First-principles data

Ta4TiNbFe2 [P4/mmm, tetragonal] by rMS-RPBEl → total magnetic moment per atom 0.1 μ_B/atom